Simulation summary

Calculations on Fm-3m BaTe(100) on P42/mcm AgTaF6(001) with r2SCAN+rVV10 yield a work of separation per unit area of 0.78 J m⁻², a shortest nearest-neighbor distance across the interface of 2.58 Å and a dipole potential step across the interface of -0.14 eV.

With r2SCAN meta-GGA, we obtain for a Mo<sub>2</sub>S<sub>3</sub>/Si (110) Schottky junction an interfacial energy of 0.13 J m⁻².